G0W0@r2SCAN + r2SCAN+rVV10 relaxation energies predicts that a fluorine dopant on a sulfur site (F_S) in molybdenite (MoS₂) [P6₃/mmc] (remark: not converged with the cell's size; not checked against measurements) has a (+/0) charge transition level above the VBM of 0.67 eV.
HSE predicts that As on Si's site next to interstitial O in α-quartz SiO2 [P3221] (in its lowest form at each charge) (remark: not checked against measurements) has a (+/0) charge transition level above the VBM of 2.27 eV, a shift per unit pressure of the (+1/0) defect level measured from the valence band edge, ET − EV of 18 meV/GPa and a shift per unit pressure of the (+1/0) trap depth measured from the conduction band edge, EC − ET of 87 meV/GPa.
PBEsol on r2SCAN geometries gives Zn interstitial in carbon-doped oxide (SiCOH) with CH3:Si = 2:3 (ground-state site in each structural model, averaged over models) (remark: not checked against measurements; the glass is a bond-switching model) a (2+/0) charge transition level above the VBM of 1.83 eV.
DD-r2SCAN gives cobalt at an interstitial site (Coᵢ) in α-Al₂O₃ [R3̄c] (ground-state configuration in each charge state) (remark: not checked against measurements) a (3+/2+) charge transition level above the VBM of 2.52 eV, a shift per unit pressure of the (+3/+2) defect level measured from the valence band edge, ET − EV of -1 meV/GPa and a shift per unit pressure of the (+3/+2) trap depth measured from the conduction band edge, EC − ET of 51 meV/GPa.
HSE gives As on Ge's site next to P on Ge's site in diamond-cubic Ge [Fd-3m] (in its lowest form at each charge) (remark: the pair may not be bound) a (2+/+) charge transition level above the VBM of 0.20 eV, a shift per unit pressure of the (+2/+1) defect level measured from the valence band edge, ET − EV of 7 meV/GPa and a shift per unit pressure of the (+2/+1) trap depth measured from the conduction band edge, EC − ET of 44 meV/GPa.
r2SCAN with HSE06 band edges gives phosphorus at an interstitial site (Pᵢ) in C-type Dy₂O₃ (remark: a lower state may be missing; the host's gap may be too narrow; 4f levels left out) a (+/-) charge transition level above the VBM of 3.67 eV, a (+/-) charge transition level below the CBM of 1.78 eV, a (-/3-) charge transition level above the VBM of 4.00 eV and a (-/3-) charge transition level below the CBM of 1.45 eV.
HSE gives interstitial Mo in gamma-InSe [R3m] (remark: a lower state may be missing; less sure for a partly filled d or f shell; this method missed its lab check) a (2+/+) charge transition level above the VBM of 0.75 eV and a (2+/+) charge transition level below the CBM of 0.40 eV.
HSE predicts that fluorine at an interstitial site (Fᵢ) in zinc-blende GaSb (remark: an unsure finite-size correction; a lower state may be missing; spin-orbit coupling matters here, and is left out; this method missed its lab check) has a (+/-) charge transition level above the VBM of 0.15 eV and a (+/-) charge transition level below the CBM of 0.73 eV.